Computed values

Within transition-state theory on r2SCAN+rVV10, the reaction O-H* + RuO4 → O-RuO3(OH)* at a full inhibitor layer of trimethoxy(phenyl)silane (bound by SiPh(OMe)3 + H* → SiC8H11O2* + CH4O; 2.1 per nm²) on a-SiO₂ slab with 4.1 surface OH per nm² (surface cell area 1.45 nm², p = 10 Pa) (remark: not checked against measurements; one patch of a glass that a learned potential made; the slab has a lower form; with estimated vibrations) is found to have a log10 of the pre-exponential factor for the reaction from the adsorbed state in s⁻¹ at 250 °C of 11.2 and a log10(k/s⁻¹) from the adsorbed state at 250 °C of -0.6. The reaction Hf(OtBu)4 → Hf(OtBu)3* + OtBu* (Hf(OtBu)4 = tetrakis(tert-butoxo)hafnium) at a full inhibitor layer of butanal (bound by butanal → C4H7O* + ½ H2; 3.8 per nm²), less one molecule per cell, on pristine Ru(0001) (surface cell area 1.57 nm², p = 10 Pa) was studied in transition-state theory on r2SCAN+rVV10 (remark: not checked against measurements; an unconfirmed saddle; the inhibitors move aside, over an unknown barrier; with estimated vibrations), where its log10 of the pre-exponential factor for the reaction from the adsorbed state in s⁻¹ at 250 °C equals 11.8 and its log10(k/s⁻¹) from the adsorbed state at 250 °C equals -7.7.